DFT results

| formula | space group | system | method | remark | result |
|---|---|---|---|---|---|
| Mg2Mo3O8 | P6_3mc | hydrogen interstitial, defect formation energy minimized over growth conditions | r2SCAN with HSE06 band edges | - | energy of formation for net charge +1 with the electron chemical potential at the VBM -0.67 eV; energy of formation for net charge 0 with the electron chemical potential at the VBM 1.07 eV; energy of formation for net charge -1 with the electron chemical potential at the VBM 3.70 eV |
| BaCaCuAl | R3m | - | r2SCAN+rVV10 | - | minimum Cu–Al interatomic distance 2.51 Å; minimum Ca–Cu interatomic distance 3.11 Å; minimum Ba–Al interatomic distance 3.45 Å |
| Fe1.25Ga0.75O3 | R-3c | statistically disordered mixed crystal | r2SCAN+U | - | ΔE_f -1.85 eV/atom |
| GeSb2Se4(10-110) slab | R-3m | outermost layer Se, subsurface Sb | r2SCAN+rVV10 | - | surface energy σ 0.30 J/m² |
| LaMn2Si2B | P4/mmm | (101) surface, ending in half a plane of MnB over Si | r2SCAN meta-GGA | - | work function φ 4.24 eV |
| alpha-GaN | - | magnesium interstitial | HSE06 hybrid DFT | further charges may be stable | (1+/2+) level relative to the valence band maximum 3.09 eV; (1+/2+) level's depth below the conduction band minimum 0.11 eV; (0/1+) level's depth below the conduction band minimum 0.03 eV |
| CaAs | P-62m | calcium monovacancy, 3g (0.65, 0, 0.5), in the defect's most favourable growth limit | r2SCAN+rVV10 with HSE06 band edges | further charges may be stable | energy of formation for net charge -1 with the electron chemical potential at the VBM 1.81 eV; energy of formation for net charge -2 with the electron chemical potential at the VBM 2.27 eV |
| beta-InSe | - | oxygen substitutional on selenium, defect formation energy minimized over growth conditions | r2SCAN+rVV10 with HSE06 band edges | - | defect formation energy E^f for a mid-gap Fermi level 0.86 eV |